Relaxed structures from a DFT study of interstitial H near the interface of SiO2 on Ge(001)

They can include metastable forms and reference structures, such as a clean host or a free molecule. Learned potentials proposed many of the starting structures, and made any amorphous part.

A periodic cell (Ge96H5O71Si30, net moment 1 μB), relaxed in r2SCAN:
202
Lattice="11.3532 0 0 0 11.3532 0 -0.0758 -0.4005 28.642" pbc="T T T"
O 8.133 7.805 0.084
O 5.624 11.192 0.386
O 11.153 5.824 0.486
Ge 9.822 10.105 0.644
Ge 6.827 6.794 0.722
Ge 10.23 4.357 0.838
Ge 6.653 1.113 1.075
Ge 1.983 1.844 1.123
Ge 3.64 3.675 1.084
Ge 4.509 10.015 1.088
Ge 1.092 6.81 1.195
Ge 7.925 4.806 1.594
Ge 11.203 8.641 2.197
Ge 0.036 2.766 2.311
Ge 5.671 8.295 2.339
Ge 8.428 11.28 2.269
Ge 5.401 2.675 2.442
Ge 2.689 5.466 2.437
Ge 2.844 11.283 2.39
H 9.007 6.237 2.855
Ge 9.882 1.339 3.664
Ge 6.962 4.077 3.698
Ge 4.167 6.948 3.729
Ge 9.946 7.168 3.738
Ge 7.104 9.774 3.728
Ge 1.337 9.873 3.694
Ge 4.172 1.232 3.937
Ge 1.314 4.126 3.904
Ge 11.29 -0.071 5.13
Ge 8.455 2.73 5.109
Ge 5.624 5.569 5.136
Ge 2.744 8.409 5.111
Ge 11.258 5.637 5.175
Ge 8.486 8.426 5.206
Ge 5.668 11.169 5.2
Ge 2.758 2.704 5.274
Ge 9.832 4.188 6.55
Ge 1.319 1.302 6.627
Ge 7.074 1.297 6.572
Ge 4.222 4.154 6.596
Ge 1.358 7.009 6.594
Ge 7.034 6.987 6.565
Ge 4.177 9.788 6.57
Ge 9.9 9.856 6.591
Ge 8.477 -0.1 8.006
Ge 5.636 2.715 7.99
Ge 11.264 2.771 7.973
Ge 2.789 5.576 7.993
Ge 8.434 5.576 7.998
Ge 5.604 8.383 7.975
Ge 11.3 8.427 8.016
Ge 2.766 11.225 7.99
Ge 4.197 1.291 9.398
Ge 9.881 1.345 9.393
Ge 7.043 4.145 9.417
Ge 1.36 4.152 9.407
Ge 4.209 6.983 9.412
Ge 9.864 6.991 9.421
Ge 1.359 9.839 9.44
Ge 7.021 9.814 9.381
Ge 5.612 -0.135 10.812
Ge 11.289 -0.05 10.817
Ge 2.778 2.707 10.818
Ge 8.467 2.721 10.817
Ge 5.618 5.557 10.824
Ge 11.302 5.57 10.828
Ge 2.805 8.417 10.809
Ge 8.429 8.423 10.824
Ge 7.053 1.275 12.204
Ge 4.217 4.113 12.224
Ge 9.9 4.108 12.234
Ge 1.391 7.015 12.203
Ge 9.829 9.91 12.201
Ge 1.362 1.314 12.285
Ge 7.012 6.995 12.25
Ge 4.196 9.821 12.265
Ge 11.313 8.527 13.511
Ge 5.657 2.663 13.615
Ge 8.456 5.533 13.582
Ge 2.808 5.556 13.595
Ge 2.759 -0.139 13.7
Ge 8.414 -0.088 13.72
Ge 11.297 2.715 13.728
Ge 5.58 8.397 13.707
Ge 9.939 7.019 14.807
Ge 7.084 4.079 15.009
Ge 4.201 1.294 15.061
Ge 1.349 4.241 15.071
Ge 4.141 6.975 15.112
Ge 1.349 9.789 15.135
Ge 6.98 9.809 15.145
Ge 9.854 1.305 15.184
Ge 0.39 6.21 16.202
Ge 3.053 3.032 16.306
Ge 5.485 5.319 16.326
Ge 8.717 8.496 16.253
Ge 2.243 7.878 16.367
Ge 5.55 -0.102 16.547
Ge 8.795 3.093 16.457
Ge 11.024 10.951 16.533
H 9.863 4.173 16.621
O 9.96 9.582 16.849
O 4.217 4.229 16.924
O 6.691 0.969 17.375
O 6.496 5.705 17.744
O 8.293 7.679 17.748
O 2.434 2.335 17.826
O 10.871 6.081 17.754
H 2.535 8.196 17.831
O 4.613 10.461 17.857
O 5.72 8.115 18.108
O 11.291 0.025 18.243
O 8.38 2.731 18.153
Si 6.957 7.103 18.421
Si 7.059 1.928 18.629
O 1.31 4.546 18.7
Si 5.189 9.394 18.942
O 5.859 2.943 18.965
Si 2.201 3.271 19.118
Si 0.163 5.588 19.149
O 8.966 10.589 19.379
Si 10.57 10.741 19.555
O 3.557 3.865 19.733
O 6.428 9.994 19.762
O 0.821 6.859 19.907
O 11.101 9.249 19.874
O 7.289 1.103 19.993
O 10.407 4.85 20.045
O 7.293 7.021 20.019
O 4.078 8.882 19.979
Si 5.091 3.721 20.132
Si 7.647 10.906 20.248
O 1.508 2.436 20.316
O 5.614 5.211 20.372
O 10.874 0.342 20.825
Si 0.518 8.188 20.778
Si 6.894 5.86 21.082
O 9.561 2.598 21.216
O 8.074 4.768 21.207
Si 9.582 4.216 21.272
O 1.885 8.874 21.317
Si 3.423 8.385 21.363
O 3.39 6.759 21.467
O 5.213 3.005 21.583
O 1.671 4.554 21.838
O 7.871 10.646 21.821
Si 10.457 1.439 21.928
Si 1.608 2.908 21.869
O 11.071 7.7 22.107
Si 2.678 5.687 22.464
O 0.379 2.174 22.598
O 6.478 6.378 22.566
O 4.212 9.052 22.612
O 2.922 2.413 22.65
O 10.326 4.629 22.654
Si 4.277 3.264 22.882
O 9.675 0.681 23.128
O 3.874 4.819 23.142
Si 8.19 0.061 23.21
O 7.178 1.3 23.437
O 1.786 6.588 23.475
O 4.876 0.115 23.574
Si 0.378 7.404 23.565
Si 4.367 9.979 23.932
Si 9.916 5.146 24.121
O 8.335 5.355 24.05
Si 7.058 6.311 24.082
O 5.066 2.7 24.152
Si 5.787 1.263 24.252
O 0.626 8.832 24.267
O 10.696 6.526 24.432
O 7.975 10.363 24.42
O 7.53 7.792 24.488
O 2.92 10.157 24.612
O 5.5 9.366 24.928
Si 7.102 9.202 25.136
O 6.114 5.674 25.25
O 10.193 4.1 25.321
Si 1.642 9.489 25.322
O 6.062 1.016 25.835
O 8.277 2.433 26.091
O 0.819 10.579 26.204
O 2.211 8.313 26.278
Si 9.202 3.693 26.536
Si 6.514 5.007 26.689
H 9.628 7.763 26.716
O 7.511 9.162 26.714
Si 6.848 2.073 26.782
O 5.995 3.472 26.847
O 8.152 4.926 26.866
Si 8.646 8.408 27.613
O 10.05 3.291 27.842
Si 0.801 10.858 27.804
O 5.885 5.928 27.869
Si 2.415 8.335 27.874
O 1.658 0.845 28.094
O 7.157 1.485 28.239
H 3.969 3.624 28.302
O 3.921 8.753 28.264
O 1.992 6.896 28.439
O 10.719 -0.328 28.529
O 1.446 9.51 28.493

A periodic cell (Ge96H5O71Si30, charge +1), relaxed in r2SCAN:
202
Lattice="11.3532 0 0 0 11.3532 0 -0.0758 -0.4005 28.642" pbc="T T T"
O 8.104 7.891 0.009
O 0.071 5.665 0.314
O 5.693 11.159 0.342
Ge 9.855 10.101 0.604
Ge 10.347 4.359 0.825
Ge 6.928 6.847 0.801
Ge 6.728 1.07 1.012
Ge 3.656 3.704 1.021
Ge 4.533 10.017 1.019
Ge 2.034 1.836 1.087
Ge 1.172 6.784 1.134
Ge 8.526 5.479 2.073
Ge 11.184 8.565 2.133
Ge 0.081 2.722 2.281
Ge 5.446 2.665 2.309
Ge 5.661 8.315 2.325
Ge 8.466 11.245 2.257
Ge 2.714 5.449 2.44
Ge 2.886 11.279 2.353
Ge 7.267 3.868 3.408
Ge 9.933 1.293 3.642
Ge 9.843 7.016 3.586
Ge 1.332 9.845 3.628
Ge 4.13 6.993 3.708
Ge 7.1 9.774 3.711
Ge 4.231 1.256 3.888
Ge 1.32 4.105 3.882
H 6.468 4.972 4.351
Ge 8.525 2.66 5.123
Ge 11.237 5.619 5.119
Ge 2.713 8.43 5.101
Ge 8.488 8.37 5.123
Ge 11.314 11.238 5.105
Ge 2.766 2.68 5.235
Ge 5.679 11.171 5.183
Ge 5.41 5.772 5.384
Ge 9.848 4.186 6.54
Ge 9.901 9.806 6.541
Ge 1.33 1.278 6.602
Ge 7.073 1.277 6.567
Ge 4.17 4.091 6.649
Ge 1.332 6.998 6.558
Ge 7.076 7.038 6.627
Ge 4.172 9.797 6.552
Ge 5.654 2.696 8.01
Ge 11.272 2.752 7.957
Ge 2.75 5.576 7.999
Ge 8.445 5.553 8.011
Ge 5.59 8.414 7.999
Ge 11.295 8.41 8.004
Ge 2.765 11.218 7.989
Ge 8.486 11.22 7.976
Ge 4.196 1.276 9.405
Ge 9.884 1.32 9.372
Ge 1.345 4.133 9.414
Ge 7.044 4.137 9.433
Ge 4.197 6.976 9.409
Ge 9.869 6.981 9.427
Ge 1.356 9.825 9.431
Ge 7.029 9.824 9.395
Ge 5.612 -0.137 10.826
Ge 11.287 -0.066 10.812
Ge 2.778 2.699 10.822
Ge 8.472 2.697 10.811
Ge 5.609 5.554 10.827
Ge 11.299 5.558 10.837
Ge 2.796 8.407 10.813
Ge 8.427 8.411 10.827
Ge 7.052 1.272 12.216
Ge 4.213 4.107 12.23
Ge 9.897 4.088 12.235
Ge 1.387 7.003 12.214
Ge 9.827 9.898 12.202
Ge 1.356 1.302 12.281
Ge 7.006 6.989 12.256
Ge 4.196 9.808 12.269
Ge 11.302 8.513 13.519
Ge 5.654 2.663 13.624
Ge 2.807 5.549 13.608
Ge 8.451 5.519 13.579
Ge 2.754 -0.15 13.695
Ge 8.412 -0.102 13.723
Ge 11.297 2.702 13.733
Ge 5.579 8.392 13.722
Ge 9.924 7.005 14.817
Ge 7.084 4.078 15.018
Ge 4.19 1.287 15.055
Ge 1.345 4.232 15.079
Ge 4.142 6.966 15.128
Ge 1.348 9.775 15.131
Ge 9.849 1.289 15.184
Ge 6.982 9.805 15.162
Ge 0.378 6.198 16.211
Ge 3.05 3.023 16.314
Ge 8.705 8.475 16.282
Ge 5.494 5.318 16.35
Ge 2.235 7.867 16.374
Ge 5.539 -0.097 16.545
Ge 8.797 3.083 16.455
Ge 11.022 10.932 16.525
H 9.875 4.154 16.609
O 9.983 9.543 16.836
O 4.222 4.218 16.909
O 6.646 1.007 17.371
O 2.44 2.335 17.837
O 6.489 5.696 17.78
O 10.85 6.063 17.756
O 8.28 7.678 17.787
H 2.525 8.197 17.835
O 4.594 10.445 17.831
O 8.373 2.732 18.146
O 5.703 8.099 18.119
O 11.296 0.015 18.226
Si 6.942 7.098 18.463
Si 7.04 1.952 18.63
O 1.26 4.514 18.718
Si 5.17 9.391 18.93
O 5.865 2.987 18.985
Si 2.203 3.275 19.13
Si 0.14 5.587 19.161
O 8.952 10.611 19.332
Si 10.556 10.747 19.537
O 3.553 3.928 19.696
O 6.415 10.004 19.73
O 0.816 6.869 19.884
O 11.068 9.253 19.873
O 7.271 1.112 19.982
O 4.055 8.894 19.969
Si 5.071 3.748 20.146
O 10.38 4.896 20.086
O 7.265 7.031 20.066
Si 7.638 10.913 20.213
O 1.568 2.418 20.342
O 5.596 5.227 20.44
O 10.857 0.364 20.794
Si 0.498 8.19 20.765
Si 6.876 5.876 21.146
O 9.55 2.621 21.21
Si 9.566 4.236 21.306
O 8.058 4.787 21.265
O 1.86 8.884 21.306
Si 3.399 8.399 21.353
O 3.372 6.774 21.471
O 5.147 2.994 21.579
O 1.669 4.557 21.837
O 7.876 10.641 21.78
Si 10.445 1.453 21.907
Si 1.611 2.91 21.891
O 11.054 7.687 22.092
Si 2.667 5.697 22.468
O 0.363 2.181 22.588
O 6.471 6.37 22.647
O 4.187 9.078 22.595
O 2.894 2.431 22.73
O 10.305 4.622 22.701
Si 4.258 3.279 22.905
O 9.666 0.686 23.102
Si 8.183 0.067 23.163
O 3.867 4.84 23.155
O 7.166 1.303 23.386
O 1.765 6.59 23.478
O 4.852 0.141 23.562
Si 0.359 7.41 23.552
Si 4.347 10.003 23.913
O 8.323 5.34 24.141
Si 5.79 1.274 24.223
O 5.088 2.723 24.156
Si 9.913 5.156 24.166
Si 7.054 6.311 24.165
O 0.61 8.847 24.239
O 10.675 6.553 24.44
O 7.965 10.369 24.371
O 7.531 7.798 24.544
O 2.906 10.172 24.61
O 5.486 9.383 24.899
Si 7.086 9.237 25.112
Si 1.625 9.492 25.297
O 10.234 4.139 25.388
O 6.131 5.715 25.385
O 6.095 1.003 25.801
O 8.303 2.445 26.044
O 2.19 8.303 26.247
O 0.803 10.568 26.201
Si 9.216 3.685 26.559
H 9.598 7.824 26.643
Si 6.89 2.048 26.746
O 7.498 9.271 26.693
Si 6.548 4.971 26.78
O 6.025 3.434 26.865
O 8.181 4.91 26.943
Si 8.636 8.488 27.546
Si 2.465 8.352 27.828
Si 0.835 10.854 27.794
O 9.978 3.215 27.902
O 1.706 0.839 28.062
O 5.946 5.759 28.078
O 7.245 1.451 28.195
H 3.942 3.674 28.236
O 3.974 8.813 28.161
O 2.141 6.914 28.456
O 1.488 9.505 28.478
O 10.78 -0.315 28.571

A periodic cell (Ge96H5O71Si30, charge -1), relaxed in r2SCAN:
202
Lattice="11.3532 0 0 0 11.3532 0 -0.0758 -0.4005 28.642" pbc="T T T"
O 11.351 5.658 0.382
O 5.64 11.186 0.369
Ge 9.878 10.099 0.657
Ge 6.912 6.863 0.775
Ge 10.264 4.358 0.874
Ge 6.67 1.102 1.059
Ge 1.987 1.845 1.111
Ge 3.629 3.689 1.062
Ge 4.501 10.027 1.07
Ge 1.055 6.842 1.191
Ge 8.358 5.384 2.072
Ge 8.454 11.286 2.244
Ge 0.045 2.74 2.318
Ge 5.665 8.327 2.337
Ge 10.953 8.476 2.31
Ge 5.423 2.696 2.379
Ge 2.692 5.496 2.403
Ge 2.824 11.268 2.374
Ge 6.996 4.073 3.642
Ge 1.276 9.783 3.599
Ge 9.896 1.316 3.673
Ge 4.186 6.931 3.719
Ge 7.111 9.803 3.706
Ge 4.2 1.233 3.887
Ge 1.368 4.102 3.878
Ge 9.493 6.647 3.912
H 8.613 5.666 4.901
Ge 8.464 2.721 5.094
Ge 5.648 5.539 5.111
Ge 2.744 8.411 5.064
Ge 11.323 11.237 5.093
Ge 2.792 2.678 5.247
Ge 11.31 5.556 5.183
Ge 8.443 8.427 5.187
Ge 5.677 11.176 5.175
Ge 4.181 9.776 6.538
Ge 9.912 9.829 6.549
Ge 1.335 1.275 6.596
Ge 7.086 1.285 6.555
Ge 4.237 4.138 6.574
Ge 9.859 4.147 6.55
Ge 1.382 6.996 6.559
Ge 7.019 6.977 6.559
Ge 5.649 2.702 7.978
Ge 11.272 2.718 7.967
Ge 2.796 5.556 7.972
Ge 8.446 5.56 7.966
Ge 5.583 8.359 7.964
Ge 11.306 8.399 7.986
Ge 2.775 11.206 7.966
Ge 8.486 11.221 7.977
Ge 4.206 1.272 9.379
Ge 9.887 1.301 9.384
Ge 1.367 4.121 9.382
Ge 7.058 4.135 9.4
Ge 4.197 6.963 9.408
Ge 9.87 6.965 9.401
Ge 1.363 9.816 9.414
Ge 7.019 9.79 9.356
Ge 11.293 -0.086 10.808
Ge 2.788 2.688 10.802
Ge 8.474 2.696 10.798
Ge 5.623 5.542 10.809
Ge 11.31 5.542 10.806
Ge 2.796 8.397 10.802
Ge 8.431 8.4 10.801
Ge 5.62 11.2 10.795
Ge 7.055 1.26 12.194
Ge 4.223 4.097 12.211
Ge 9.905 4.084 12.217
Ge 1.385 6.991 12.195
Ge 7.015 6.979 12.239
Ge 4.2 9.802 12.249
Ge 9.829 9.879 12.189
Ge 1.365 1.293 12.265
Ge 11.303 8.496 13.508
Ge 5.662 2.653 13.608
Ge 2.81 5.537 13.586
Ge 8.46 5.513 13.565
Ge 2.76 -0.159 13.682
Ge 8.416 -0.112 13.704
Ge 11.303 2.692 13.715
Ge 5.584 8.383 13.702
Ge 9.931 6.993 14.813
Ge 4.195 1.281 15.043
Ge 7.091 4.069 15.004
Ge 1.349 4.224 15.064
Ge 4.145 6.956 15.106
Ge 1.352 9.763 15.117
Ge 6.985 9.796 15.147
Ge 9.858 1.276 15.167
Ge 0.384 6.188 16.204
Ge 3.057 3.02 16.297
Ge 5.496 5.311 16.334
Ge 8.71 8.47 16.268
Ge 8.806 3.069 16.436
Ge 2.242 7.856 16.36
Ge 5.545 -0.102 16.531
Ge 11.026 10.918 16.515
H 9.885 4.138 16.601
O 4.23 4.209 16.912
O 9.971 9.545 16.854
O 6.649 0.996 17.377
O 2.443 2.342 17.831
O 6.473 5.698 17.782
O 10.859 6.064 17.761
O 8.281 7.668 17.776
H 2.531 8.183 17.823
O 4.599 10.457 17.836
O 8.389 2.721 18.138
O 5.71 8.111 18.119
O 11.301 -0.006 18.228
Si 6.942 7.098 18.451
Si 7.054 1.95 18.621
O 1.287 4.536 18.725
Si 5.171 9.399 18.929
O 5.886 2.993 18.98
Si 2.215 3.281 19.119
Si 0.151 5.594 19.162
O 8.946 10.604 19.336
Si 10.551 10.743 19.536
O 3.567 3.914 19.705
O 6.405 10.011 19.75
O 0.816 6.878 19.895
O 11.054 9.254 19.907
O 7.277 1.117 19.982
O 4.052 8.894 19.962
Si 5.09 3.745 20.143
O 10.403 4.89 20.096
O 7.263 7.037 20.058
Si 7.635 10.918 20.218
O 1.561 2.429 20.328
O 5.605 5.225 20.45
O 10.846 0.373 20.786
Si 0.499 8.191 20.786
Si 6.883 5.889 21.147
O 9.546 2.629 21.217
Si 9.576 4.245 21.316
O 8.073 4.807 21.26
O 1.864 8.89 21.312
Si 3.404 8.402 21.351
O 3.372 6.776 21.464
O 5.168 2.983 21.572
O 1.67 4.561 21.835
O 7.881 10.65 21.785
Si 10.442 1.458 21.905
Si 1.611 2.915 21.877
O 11.069 7.678 22.116
Si 2.675 5.697 22.464
O 0.368 2.181 22.577
O 6.48 6.395 22.64
O 4.202 9.076 22.586
O 2.901 2.429 22.702
O 10.312 4.619 22.713
Si 4.267 3.272 22.89
O 9.669 0.691 23.103
O 3.878 4.833 23.133
Si 8.183 0.074 23.173
O 7.169 1.312 23.389
O 4.864 0.14 23.544
O 1.786 6.587 23.485
Si 0.376 7.403 23.579
Si 4.353 10.005 23.908
O 5.081 2.717 24.147
O 8.332 5.37 24.119
Si 5.791 1.272 24.228
Si 9.914 5.149 24.183
Si 7.057 6.331 24.167
O 0.625 8.841 24.254
O 7.963 10.376 24.374
O 10.703 6.53 24.46
O 7.53 7.816 24.552
O 2.905 10.179 24.58
O 5.486 9.39 24.897
Si 7.087 9.25 25.138
Si 1.636 9.511 25.312
O 10.205 4.113 25.389
O 6.12 5.72 25.357
O 6.078 0.999 25.801
O 8.281 2.425 26.061
O 0.817 10.613 26.174
O 2.214 8.34 26.264
Si 9.192 3.669 26.581
H 9.628 7.971 26.634
O 7.483 9.304 26.709
Si 6.857 2.052 26.763
O 5.993 3.442 26.821
Si 6.521 4.979 26.77
O 8.153 4.9 26.912
Si 8.642 8.542 27.581
Si 0.801 10.899 27.779
O 9.954 3.221 27.919
Si 2.416 8.368 27.867
O 5.908 5.772 28.047
O 1.655 0.889 28.063
O 7.171 1.477 28.218
O 3.935 8.761 28.238
H 3.926 3.602 28.264
O 1.976 6.946 28.444
O 10.717 -0.303 28.488
O 8.037 7.405 28.538
O 1.475 9.569 28.462

A periodic cell (Ge96H5O71Si30, charge -1), relaxed in r2SCAN:
202
Lattice="11.3532 0 0 0 11.3532 0 -0.0758 -0.4005 28.642" pbc="T T T"
O 11.346 5.69 0.342
O 5.67 11.181 0.37
Ge 9.816 10.113 0.657
Ge 6.903 6.854 0.798
Ge 10.285 4.372 0.873
Ge 3.686 3.645 1.046
Ge 6.628 1.16 1.071
Ge 1.999 1.852 1.097
Ge 1.141 6.784 1.141
Ge 4.506 10.047 1.052
Ge 8.469 5.504 2.106
Ge 11.198 8.595 2.153
Ge 0.044 2.724 2.304
Ge 5.627 8.32 2.33
Ge 8.399 11.286 2.257
Ge 2.885 -0.028 2.383
Ge 5.612 2.925 2.414
Ge 2.699 5.424 2.398
Ge 9.84 7.054 3.557
Ge 1.357 9.861 3.64
Ge 9.896 1.282 3.654
Ge 4.134 6.926 3.701
Ge 7.086 9.774 3.716
Ge 4.302 1.351 3.809
Ge 1.317 4.107 3.883
Ge 7.378 4.455 4.011
H 8.314 5.388 4.982
Ge 11.212 5.612 5.104
Ge 2.728 8.394 5.077
Ge 8.47 8.358 5.125
Ge 5.646 11.192 5.149
Ge 11.303 11.232 5.102
Ge 8.512 2.632 5.152
Ge 2.786 2.671 5.213
Ge 5.551 5.586 5.164
Ge 9.859 4.147 6.544
Ge 1.328 6.979 6.537
Ge 4.173 9.785 6.526
Ge 9.886 9.797 6.53
Ge 7.063 1.25 6.568
Ge 1.34 1.275 6.583
Ge 4.189 4.126 6.586
Ge 7.017 6.978 6.554
Ge 5.635 2.7 7.972
Ge 11.306 2.747 7.957
Ge 8.432 5.548 7.963
Ge 2.761 5.558 7.968
Ge 5.606 8.396 7.953
Ge 11.288 8.395 7.982
Ge 2.767 11.203 7.962
Ge 8.478 11.202 7.977
Ge 4.196 1.271 9.377
Ge 9.89 1.313 9.351
Ge 1.37 4.128 9.406
Ge 7.043 4.13 9.399
Ge 4.197 6.976 9.372
Ge 9.854 6.959 9.398
Ge 1.351 9.815 9.406
Ge 7.017 9.801 9.379
Ge 5.609 -0.145 10.802
Ge 11.282 -0.079 10.792
Ge 2.787 2.686 10.81
Ge 8.469 2.691 10.784
Ge 5.605 5.547 10.795
Ge 11.295 5.543 10.811
Ge 2.793 8.396 10.786
Ge 8.422 8.394 10.806
Ge 7.049 1.265 12.193
Ge 4.218 4.1 12.212
Ge 9.892 4.08 12.214
Ge 1.381 6.992 12.187
Ge 6.999 6.976 12.235
Ge 4.189 9.8 12.244
Ge 9.822 9.882 12.18
Ge 1.353 1.291 12.26
Ge 11.296 8.497 13.5
Ge 5.657 2.657 13.608
Ge 2.801 5.538 13.585
Ge 8.445 5.508 13.561
Ge 2.747 -0.163 13.676
Ge 8.408 -0.114 13.699
Ge 11.291 2.689 13.711
Ge 5.571 8.382 13.7
Ge 9.918 6.994 14.804
Ge 4.183 1.28 15.034
Ge 7.084 4.069 15.009
Ge 1.336 4.222 15.06
Ge 4.135 6.955 15.107
Ge 1.343 9.759 15.112
Ge 6.975 9.796 15.143
Ge 9.848 1.272 15.165
Ge 0.37 6.186 16.2
Ge 3.044 3.018 16.293
Ge 5.488 5.31 16.335
Ge 8.696 8.466 16.267
Ge 8.797 3.064 16.436
Ge 2.229 7.853 16.358
Ge 5.531 -0.103 16.526
Ge 11.017 10.911 16.507
H 9.879 4.13 16.602
O 9.962 9.538 16.849
O 4.22 4.205 16.903
O 6.625 1.004 17.373
O 2.434 2.342 17.829
O 6.462 5.692 17.788
O 10.843 6.062 17.756
O 8.26 7.672 17.779
H 2.515 8.183 17.821
O 4.587 10.45 17.829
O 8.376 2.718 18.137
O 5.684 8.096 18.128
O 11.303 -0.012 18.218
Si 6.926 7.094 18.458
Si 7.037 1.953 18.618
O 1.257 4.522 18.73
Si 5.16 9.397 18.926
O 5.876 3.002 18.981
Si 2.206 3.282 19.118
Si 0.133 5.594 19.159
O 8.941 10.622 19.317
Si 10.545 10.747 19.525
O 3.556 3.938 19.684
O 6.407 10.005 19.729
O 0.805 6.879 19.884
O 11.035 9.254 19.905
O 7.257 1.117 19.978
O 4.046 8.912 19.976
Si 5.071 3.752 20.14
O 10.381 4.906 20.1
O 7.252 7.032 20.065
Si 7.629 10.919 20.202
O 1.58 2.421 20.335
O 5.59 5.227 20.463
O 10.843 0.381 20.773
Si 0.485 8.19 20.777
O 9.539 2.633 21.213
Si 6.871 5.888 21.158
Si 9.564 4.248 21.32
O 8.057 4.803 21.274
O 1.849 8.893 21.305
Si 3.389 8.411 21.356
O 3.362 6.784 21.466
O 5.132 2.979 21.563
O 1.666 4.561 21.831
O 7.88 10.644 21.767
Si 10.435 1.459 21.896
Si 1.608 2.914 21.883
O 11.058 7.674 22.107
Si 2.667 5.7 22.462
O 0.357 2.183 22.572
O 4.174 9.083 22.601
O 2.885 2.436 22.731
O 10.301 4.62 22.717
O 6.468 6.388 22.655
Si 4.256 3.275 22.896
O 9.663 0.686 23.089
O 3.872 4.839 23.134
Si 8.176 0.068 23.155
O 7.163 1.307 23.367
O 4.85 0.15 23.545
O 1.772 6.584 23.482
Si 0.366 7.405 23.571
Si 4.337 10.017 23.917
O 5.09 2.726 24.142
O 8.323 5.368 24.132
Si 5.793 1.277 24.22
Si 9.907 5.154 24.188
Si 7.043 6.322 24.183
O 0.623 8.846 24.238
O 7.954 10.368 24.353
O 10.689 6.541 24.457
O 7.509 7.811 24.565
O 2.892 10.199 24.599
O 5.476 9.401 24.9
Si 7.077 9.255 25.132
Si 1.623 9.507 25.31
O 10.211 4.126 25.398
O 6.115 5.708 25.38
O 6.094 0.995 25.787
O 8.296 2.427 26.054
O 2.21 8.325 26.245
O 0.786 10.579 26.193
Si 9.196 3.673 26.584
H 9.616 7.938 26.639
O 7.494 9.322 26.698
Si 6.878 2.034 26.763
O 6.008 3.419 26.837
Si 6.522 4.961 26.79
O 8.156 4.9 26.923
Si 8.626 8.528 27.569
Si 2.44 8.354 27.843
Si 0.794 10.857 27.8
O 9.952 3.225 27.927
O 1.66 0.838 28.067
O 5.911 5.738 28.078
O 7.209 1.428 28.199
H 3.818 3.661 28.238
O 3.941 8.812 28.197
O 2.074 6.908 28.419
O 10.72 -0.327 28.532
O 7.991 7.427 28.539
O 1.446 9.503 28.465
